Calculated properties

Task: estimate the r2SCAN with semicore states result for a Zn atom (bonded to 4 O at 1.94 to 2.02 Å) in non-crystalline In–Ga–Zn oxide with [In]:[Ga]:[Zn] = 1:1:4 (quenched structure 3, no defects) (remark: such values missed their lab check; a learned potential made the glass).
Answer: quadrupole coupling C_Q of ⁶⁷Zn 22.0 MHz